DFT results

ordered NiSe₁.₅S₀.₅ (C2/m) by DFT (LDA) (remark: doubtful: it includes the strain energy of another functional's geometry) -> E_form -0.31 eV atom⁻¹
La₃GeS₂ (Immm) by DFT-PBEsol -> E_form -1.80 eV atom⁻¹
SrAu₃Ga (P4/nmm) by DFT (r2SCAN) -> E_form -0.62 eV atom⁻¹
Ti₂TaWCo₈Ni₄ (Fmm2) by DFT (r2SCAN) (remark: doubtful) -> E_form -0.16 eV atom⁻¹
RhSn₂ (I4/mcm) by PET-OMat-S (machine-learned potential) -> E_form -0.41 eV atom⁻¹
Zr₂PtGe (P2₁/m) by DFT (r2SCAN) -> E_form -1.02 eV atom⁻¹
Ca₄Zn₃In (I4/mmm) by DFT (r2SCAN) -> E_form -0.32 eV atom⁻¹
YAlCO (R3̄m) by DFT-PBEsol -> E_form -1.70 eV atom⁻¹
MgPd3Cu2 (P-3m1) by DFT-PBEsol -> E_form -0.36 eV atom⁻¹
Al₃BNP₃ (Cm) by r²SCAN+D4 -> E_form -0.52 eV atom⁻¹
ScAg₂InO₄ (P3̄m1) by SevenNet-0 (machine-learned potential) -> E_form -1.70 eV atom⁻¹
Sc₄PS₄ (I4/m) by vdW-DF2 (remark: doubtful: it includes the strain energy of another functional's geometry) -> E_form -1.93 eV atom⁻¹